When thermal ALD of Ru on Ru(0001) from Ru(PhEt)(chd), then O2, then H2 (doses: 10 Pa for 2 s then 100 Pa for 10 s then 100 Pa for 10 s, with 5 s purges, PhEt: ethylbenzene, chd: 1,3-cyclohexadiene) is calculated with a mean-field microkinetic model on rev-vdW-DF2 (worse than guessing on published processes) (remark: this model missed its lab check; the model has no sink for the precursor's carbon, so any that stays limits growth; no growth of Ru, with solid RuO2 favoured; that may be false, as this functional puts deposition too far uphill), the net growth per cycle (GPC) of Ru at 100 °C is 0.00 atoms/nm².